Simulation summary

Formula & Space group & Theory & Magnetisation [T] & Spin polarisation at Fermi level [%] \\
\hline
HfPaNa$_2$Te$_4$ & P2/m, #10 & r2SCAN+rVV10 & 0.13 & 29 \\
Ni$_{15}$Mn$_4$Hf & P4/mmm, #123 & r2SCAN & 1.13 & -38 \\
Ni$_{14}$MgY$_3$ & R3m, #160 & r2SCAN & 0.20 & -44 \\
Rb2AcF6 & Immm & r2SCAN & 0.063 & -100 \\